Q: What does r2SCAN+rVV10 give for t-ZrO2:Ho (P42/nmc) with 12.5% Ho on the cation sublattice and 3.12% charge-compensating V_O on the O sublattice (stress-free, Zr28Ho4O62 SQS supercell, one configuration)?
A: The average transverse effective charge Z*T of Ho is 4.00 e, the average transverse effective charge Z*T of Zr is 5.40 e and the average transverse effective charge Z*T of O is -2.69 e.